Task: estimate the r2SCAN meta-GGA result for Al3RhS6 in R-3, No. 148.
Answer: largest ωLO among the polar modes 438 cm⁻¹